DFT results

With HSE, we obtain for a Ge vacancy near the interface of a HfO2/SiO2 bilayer on Si0.75Ge0.25(001) strained to match Si (1.7 Å into Si0.75Ge0.25 from interface 4, lower (001) face of Si0.75Ge0.25 against SiO2, site bonded to 4 Si) (remark: one site in one model; one charge is only metastable; includes a wider rearrangement of the stack; the defect moves or rebonds away from this site; this method missed its lab check; includes rebonding) a vertical level above valence band of Si0.75Ge0.25 (charge -1 to 0) of 0.83 eV, a relaxation energy after the vertical transition (charge -1 to 0) of 0.45 eV and a mass-weighted displacement ΔQ between the charge states (0/-1) of 3.8 amu^½ Å.